compound; symmetry; system; theory; remark; result; measured
TaSeS; P3m1; -; r²SCAN+rVV10; -; compression modulus 46 GPa; -
Ta4SiTe4; Pbam; -; r2SCAN meta-GGA; -; total magnetic moment per atom 0.00 μB per atom; -
Pb3(PO4)2; C2/c; -; r2SCAN meta-GGA; -; "ρ 6.80 g/cm3; E_compound − E_competing phases -18 meV per atom; cohesion energy 4.99 eV per atom"; density = 7.38 g/cm³ (low-temperature monoclinic, single crystal, directly measured density)
Gd2Al3; Fdd2; (331) surface; r2SCAN meta-GGA; on the second side of (331), O next to Gd, H to Al and Gd; DFT-r2SCAN energy of side-by-side H2O dissociation products -2.84 eV; -
copper cadmium iron oxide (Cu32Cd15FeO64); I-4; -; r²SCAN+U; the magnetic order is undecided; total magnetic moment per atom 0.04 μB per atom; -
CeMn2Ge4O12; P4/nbm; interstitial F; r²SCAN+U; -; "ΔV on adding one F atom -5.0 Å^3; change in total magnetization of the cell upon insertion of one F atom 0.00 μ_B"; -
titanium manganese silicide (TiMnSi2); Pbam; -; r2SCAN meta-GGA; -; calculated band gap 0.00 eV; -
Sc2O3; R-3c; interstitial Ag; r²SCAN, against HSE06's band edges; -; "donor energy level below the bottom of the conduction band 0.96 eV; energy separation between the deepest defect level and the nearest band edge 1.75 eV; acceptor ionization energy ΔEA from the valence band edge 5.07 eV"; -